compound	space group	theory	result
orthorhombic SrSn4Se5	No. 71	r2SCAN+rVV10	electron effective mass along b 0.082 mₑ; a-axis electron effective mass 0.44 mₑ; effective mass of electrons along the crystallographic c axis 0.44 mₑ
orthorhombic CeBr3F	No. 51	r2SCAN+rVV10	average volume per atom 26.7 Å^3/atom